Calculated properties

Task: estimate the DFT (LDA) result for Na3OCl (Pm-3m) (+2% biaxial strain in the (001) plane, other dimensions held).
Answer: strain energy 4.013 meV/atom and ⟨σ_∥⟩ (tension positive) 1.912 GPa

Task: estimate the PBE+D3 result for K5RbS6 (Amm2) ((100) plane strained biaxially by -4.5%).
Answer: strain energy 15.60 meV/atom and ⟨σ_∥⟩ (tension positive) -1.699 GPa

Task: estimate the DFT-r2SCAN result for GeSiO4 (Cmmm) (+2% axial strain in the [010] direction) (remark: doubtful: it includes the strain energy of another functional's geometry).
Answer: strain energy 6.261 meV/atom

Q: What does DFT-PBE give for Sn3GeSi2 (P3m1) (+1% biaxial strain in the (10-10) plane)?
A: The strain energy is 1.631 meV/atom and the ⟨σ_∥⟩ (tension positive) is 1.062 GPa.

Task: estimate the PET-MAD-S 1.6 (machine-learned potential) result for rock-salt carborundum (Fm-3m) ((001) plane strained biaxially by +3%).
Answer: strain energy 20.34 meV/atom and ⟨σ_∥⟩ (tension positive) 12.33 GPa

Task: estimate the MACE-MPA-0 (machine-learned potential) result for Ti2SiGe (Pmmm) (+0.8% axial strain in the [100] direction).
Answer: strain energy 0.295 meV/atom and longitudinal stress in uniaxial tension (+) or compression (−) 0.756 GPa

Q: What does DFT (LDA) give for WSeTe (P-3m1) (+2% biaxial strain in the (0001) plane)?
A: The strain energy is 11.43 meV/atom and the ⟨σ_∥⟩ (tension positive) is 4.076 GPa.

Q: What does DFT-PBEsol give for hexagonal lanthanum tribromide ((0001) plane strained biaxially by +2.4%)?
A: The strain energy is 3.098 meV/atom and the ⟨σ_∥⟩ (tension positive) is 0.693 GPa.

Q: What does DFT-PBEsol give for Cd2SSe (P3m1) ((0001) plane strained biaxially by -4.5%)?
A: The strain energy is 31.68 meV/atom and the ⟨σ_∥⟩ (tension positive) is -4.262 GPa.

Task: estimate the DFT-PBE result for In4Ga2Sb3As3 (P-4m2) (+3% uniaxial strain along [110], other dimensions held).
Answer: strain energy 5.234 meV/atom and longitudinal stress in uniaxial tension (+) or compression (−) 1.871 GPa

Q: What does rigid-ion Morse (force field) give for GeSi3O8 (C2) (-2.4% axial strain in the [010] direction)?
A: The strain energy is 1.025 meV/atom and the longitudinal stress in uniaxial tension (+) or compression (−) is -0.971 GPa.

Task: estimate the PBEsol+D3(BJ) result for alpha-quartz SiO2 (P3221) (-3% biaxial strain in the (0001) plane).
Answer: strain energy 7.041 meV/atom and ⟨σ_∥⟩ (tension positive) -2.920 GPa

Task: estimate the DFT-PBEsol result for ringwoodite (dimagnesium silicate) ((001) plane strained biaxially by -2%).
Answer: strain energy 9.282 meV/atom and ⟨σ_∥⟩ (tension positive) -7.876 GPa

Q: What does PET-OMAD-S (machine-learned potential) give for CaCuP (P63/mmc) (+3% strain along the [0001] axis, no transverse cell relaxation)?
A: The strain energy is 4.491 meV/atom and the longitudinal stress in uniaxial tension (+) or compression (−) is 2.676 GPa.

Task: estimate the PET-MAD-S 1.6 (machine-learned potential) result for Sn2Ge3Si3 (Cm) (+2.4% strain along the [100] axis, no transverse cell relaxation).
Answer: strain energy 5.324 meV/atom and longitudinal stress in uniaxial tension (+) or compression (−) 2.825 GPa

Task: estimate the MACE-MPA-0 (machine-learned potential) result for InAlN2 (P3m1) (+1% biaxial strain in the (0001) plane).
Answer: strain energy 2.295 meV/atom and ⟨σ_∥⟩ (tension positive) 2.715 GPa